First-principles data

PBEsol ΔSCF on r2SCAN+rVV10 geometries run on pristine Cu(111), surface Cu atom (bonded to 9 Cu, and to Zn of the adsorbate; level with the adsorbate-free surface's top heavy atom; one of 3 alike) beside the adsorbed product of the step ZnEt* → Zn* + Et* (earlier: ZnEt2 dissociates at its bond to Et), surface concentration Γ = 1.14 nm⁻² (remark: its lab check passed, but had no case like this; the product may have lower forms) finished: Cu 2p3/2 binding energy (referenced to the Fermi level, calibrated to one measured line) = 932.83 eV, XPS chemical shift of Cu 2p3/2 from the substrate component = 0.02 eV